When Pd<sub>2</sub>AlCu (Pmma) (2 + 2 superlattice) is calculated with DFT-r2SCAN, the DOS within ~0.4 eV of E<sub>F</sub> is 0.265 states/eV per atom. We ran HISS on ordered In<sub>2</sub>Se<sub>0.5</sub>S<sub>0.5</sub> (R-3m) (2 + 2 superlattice) and found that its DOS within ~0.4 eV of E<sub>F</sub> is 0.274 states/eV per atom. We ran DFT-HSE06 on SrNiPtGe (P2/m) (1 + 1 superlattice) and found that its DOS within ~0.4 eV of E<sub>F</sub> is 0.383 states/eV per atom. When NbMoWAl (P4/mmm) (1 + 1 superlattice) is calculated with DFT-r2SCAN, the DOS within ~0.4 eV of E<sub>F</sub> is 0.793 states/eV per atom. When HfRhPdAg (Pmmm) is calculated with SOGGA, the DOS within ~0.4 eV of E<sub>F</sub> is 0.283 states/eV per atom. When NdCd (Pm-3m) is calculated with HISS (remark: doubtful: the run may have ended in a false, metastable or unconverged electronic or spin state), the DOS within ~0.4 eV of E<sub>F</sub> is 1.327 states/eV per atom, the near-E<sub>F</sub> spin polarization is 49.99 % and the maximum local spin moment is 3.926 Bohr magnetons. When Ti<sub>2</sub>HfTaC<sub>2</sub>N<sub>2</sub> (C2/m) (2 + 2 superlattice) is calculated with DFT-PBEsol, the DOS within ~0.4 eV of E<sub>F</sub> is 0.333 states/eV per atom. We ran r²SCAN+D3(BJ)-ATM on Au2InSn (P-6m2) (3 + 3 superlattice) and found that its DOS within ~0.4 eV of E<sub>F</sub> is 0.336 states/eV per atom.